Computed values

Crystal	Symmetry	Case	Method	Remark	Result
InAlP2	I-42d, #122	bands: hse06, direction: fastest, kelvin: 300, field: 100, length: 50, height: 0.02	ensemble Monte Carlo (on r2SCAN's valleys corrected by HSE06, with an input set by hand)	with an input chosen by hand	peak electron drift velocity 1.00 10⁷ cm/s; applied field needed to bring electrons to 90% of their highest drift velocity 65 kV/cm; percentage fall in electron velocity from its maximum on doubling the field 13 %; v_drift (electrons, F = 100 kV/cm) 0.99 10⁷ cm/s; average electron energy at 100 kV/cm 0.158 eV; transient electron drift velocity averaged over the initial 50 nm at 100 kV/cm 1.04 10⁷ cm/s
Cd2Si3Se8	P-4, #81	bands: hse06, direction: fastest, kelvin: 300, field: 100, length: 50	ensemble Monte Carlo (on r2SCAN's valleys corrected by HSE06)	-	peak electron drift velocity 1.07 10⁷ cm/s; applied field needed to bring electrons to 90% of their highest drift velocity 79 kV/cm; v_drift (electrons, F = 100 kV/cm) 1.04 10⁷ cm/s; average electron energy at 100 kV/cm 0.136 eV; transient electron drift velocity averaged over the initial 50 nm at 100 kV/cm 1.06 10⁷ cm/s; Monte Carlo electron mobility along the field 190 cm²/Vs
Li3Mg2ZnAs3	Imm2	bands: hse06, direction: fastest, kelvin: 300, field: 100, length: 50	ensemble Monte Carlo (on r2SCAN's valleys corrected by HSE06)	-	peak electron drift velocity 1.27 10⁷ cm/s; applied field needed to bring electrons to 90% of their highest drift velocity 78 kV/cm; field Ep at the maximum of the electron velocity-field characteristic 120 kV/cm; percentage fall in electron velocity from its maximum on doubling the field 21 %; v_drift (electrons, F = 100 kV/cm) 1.25 10⁷ cm/s; average electron energy at 100 kV/cm 0.180 eV
chalcopyrite magnesium silicon arsenide	I-42d, #122	bands: hse06, direction: fastest, kelvin: 300, field: 100, length: 50	ensemble Monte Carlo (on r2SCAN's valleys corrected by HSE06)	-	peak electron drift velocity 1.15 10⁷ cm/s; applied field needed to bring electrons to 90% of their highest drift velocity 31 kV/cm; percentage fall in electron velocity from its maximum on doubling the field 18 %; v_drift (electrons, F = 100 kV/cm) 0.92 10⁷ cm/s; average electron energy at 100 kV/cm 0.364 eV; transient electron drift velocity averaged over the initial 50 nm at 100 kV/cm 1.65 10⁷ cm/s
InGaSe3	P3m1, #156	bands: hse06, direction: fastest, kelvin: 300, field: 100, length: 50	ensemble Monte Carlo (on r2SCAN's valleys corrected by HSE06)	-	peak electron drift velocity 1.63 10⁷ cm/s; applied field needed to bring electrons to 90% of their highest drift velocity 20 kV/cm; field Ep at the maximum of the electron velocity-field characteristic 27 kV/cm; percentage fall in electron velocity from its maximum on doubling the field 31 %; v_drift (electrons, F = 100 kV/cm) 0.80 10⁷ cm/s; average electron energy at 100 kV/cm 0.779 eV
CsInP	C2/m, #12	bands: hse06, direction: fastest, kelvin: 300, field: 100, length: 50	ensemble Monte Carlo (on r2SCAN's valleys corrected by HSE06)	-	peak electron drift velocity 1.05 10⁷ cm/s; applied field needed to bring electrons to 90% of their highest drift velocity 61 kV/cm; percentage fall in electron velocity from its maximum on doubling the field 19 %; v_drift (electrons, F = 100 kV/cm) 1.03 10⁷ cm/s; average electron energy at 100 kV/cm 0.254 eV; transient electron drift velocity averaged over the initial 50 nm at 100 kV/cm 1.33 10⁷ cm/s
BeAlAsTe	P63mc, #186	bands: hse06, direction: fastest, kelvin: 300, field: 100, length: 50	ensemble Monte Carlo (on r2SCAN's valleys corrected by HSE06)	-	peak electron drift velocity 1.19 10⁷ cm/s; applied field needed to bring electrons to 90% of their highest drift velocity 69 kV/cm; percentage fall in electron velocity from its maximum on doubling the field 12 %; v_drift (electrons, F = 100 kV/cm) 1.17 10⁷ cm/s; average electron energy at 100 kV/cm 0.124 eV; transient electron drift velocity averaged over the initial 50 nm at 100 kV/cm 1.21 10⁷ cm/s
MgIn2GeP4	I-42m, #121	bands: hse06, direction: fastest, kelvin: 300, field: 100, length: 50	ensemble Monte Carlo (on r2SCAN's valleys corrected by HSE06)	-	peak electron drift velocity 1.56 10⁷ cm/s; applied field needed to bring electrons to 90% of their highest drift velocity 12 kV/cm; field Ep at the maximum of the electron velocity-field characteristic 17 kV/cm; percentage fall in electron velocity from its maximum on doubling the field 25 %; v_drift (electrons, F = 100 kV/cm) 0.76 10⁷ cm/s; average electron energy at 100 kV/cm 0.330 eV
rock-salt magnesium monosulfide	-	-	ensemble Monte Carlo (on r2SCAN's valleys corrected by HSE06)	-	peak electron drift velocity 1.79 10⁷ cm/s; applied field needed to bring electrons to 90% of their highest drift velocity 230 kV/cm; Monte Carlo electron mobility along the field 140 cm²/Vs; average electron energy at 100 kV/cm 0.054 eV; transient electron drift velocity averaged over the initial 50 nm at 100 kV/cm 0.85 10⁷ cm/s; v_drift (electrons, F = 100 kV/cm) 0.89 10⁷ cm/s
TlGaP2	I-42d, #122	bands: hse06, direction: fastest, kelvin: 300, field: 20, length: 50, mass: 0.1	ensemble Monte Carlo (on r2SCAN's valleys corrected by HSE06, with an input set by hand)	with an input chosen by hand	peak electron drift velocity 1.85 10⁷ cm/s; applied field needed to bring electrons to 90% of their highest drift velocity 9.1 kV/cm; field Ep at the maximum of the electron velocity-field characteristic 13 kV/cm; percentage fall in electron velocity from its maximum on doubling the field 24 %; v_drift (electrons, F = 20 kV/cm) 1.62 10⁷ cm/s; average electron energy at 20 kV/cm 0.358 eV
Cd2Si3Se7S	P1, #1	bands: hse06, direction: fastest, kelvin: 300, field: 100, length: 50, deformation: 0.5	ensemble Monte Carlo (on r2SCAN's valleys corrected by HSE06, with an input set by hand)	with an input chosen by hand	peak electron drift velocity 1.24 10⁷ cm/s; applied field needed to bring electrons to 90% of their highest drift velocity 73 kV/cm; v_drift (electrons, F = 100 kV/cm) 1.24 10⁷ cm/s; average electron energy at 100 kV/cm 0.222 eV; transient electron drift velocity averaged over the initial 50 nm at 100 kV/cm 1.28 10⁷ cm/s; Monte Carlo electron mobility along the field 210 cm²/Vs
Cs2BeGeTe4	Fddd, #70	bands: hse06, direction: fastest, kelvin: 300, field: 100, length: 50	ensemble Monte Carlo (on r2SCAN's valleys corrected by HSE06)	still rising where the simulation ends	peak electron drift velocity 0.34 10⁷ cm/s
AgHg2GaS4	I-42m, #121	bands: hse06, direction: fastest, kelvin: 300, field: 100, length: 50	ensemble Monte Carlo (on r2SCAN's valleys corrected by HSE06)	-	peak electron drift velocity 1.91 10⁷ cm/s; applied field needed to bring electrons to 90% of their highest drift velocity 28 kV/cm; field Ep at the maximum of the electron velocity-field characteristic 37 kV/cm; percentage fall in electron velocity from its maximum on doubling the field 29 %; v_drift (electrons, F = 100 kV/cm) 1.14 10⁷ cm/s; average electron energy at 100 kV/cm 1.142 eV
K3InP2	Ibam, #72	bands: hse06, direction: fastest, kelvin: 300, field: 100, length: 50, mass: 0.28	ensemble Monte Carlo (on r2SCAN's valleys corrected by HSE06, with an input set by hand)	with an input chosen by hand	peak electron drift velocity 0.99 10⁷ cm/s; applied field needed to bring electrons to 90% of their highest drift velocity 89 kV/cm; field Ep at the maximum of the electron velocity-field characteristic 120 kV/cm; percentage fall in electron velocity from its maximum on doubling the field 29 %; v_drift (electrons, F = 100 kV/cm) 0.96 10⁷ cm/s; average electron energy at 100 kV/cm 0.193 eV
zinc-blende GaP	F-43m	bands: hse06, direction: fastest, kelvin: 300, field: 100, length: 50	ensemble Monte Carlo (on r2SCAN's valleys corrected by HSE06)	-	peak electron drift velocity 1.03 10⁷ cm/s; applied field needed to bring electrons to 90% of their highest drift velocity 58 kV/cm; percentage fall in electron velocity from its maximum on doubling the field 13 %; v_drift (electrons, F = 100 kV/cm) 1.03 10⁷ cm/s; average electron energy at 100 kV/cm 0.187 eV; transient electron drift velocity averaged over the initial 50 nm at 100 kV/cm 1.16 10⁷ cm/s
germanium disulphide	P42/nmc, #137	bands: hse06, direction: fastest, kelvin: 300, field: 100, length: 50	ensemble Monte Carlo (on r2SCAN's valleys corrected by HSE06)	-	peak electron drift velocity 1.34 10⁷ cm/s; applied field needed to bring electrons to 90% of their highest drift velocity 51 kV/cm; percentage fall in electron velocity from its maximum on doubling the field 17 %; v_drift (electrons, F = 100 kV/cm) 1.27 10⁷ cm/s; average electron energy at 100 kV/cm 0.250 eV; transient electron drift velocity averaged over the initial 50 nm at 100 kV/cm 1.62 10⁷ cm/s